When Eu2CdTl (Fm-3m) is calculated with r2SCAN+rVV10, the shear modulus G is 21 GPa and the Young's modulus (Y) is 54 GPa.

When Ga3O3(PO4) (R3m) is calculated with HSE06, the calculated band-gap energy is 5.51 eV.

We ran r2SCAN on Mo5O72WY36 (P-1) and found that its net magnetization is 0.00 μB per atom.

When RuIn15As16 (I-43m) is calculated with r2SCAN+rVV10, the D_calc is 5.66 g cm⁻³, the energy relative to competing phases is 76 meV/atom, the cohesion energy is 3.27 eV per atom and the DOS(EF) is 0.19 per eV per atom.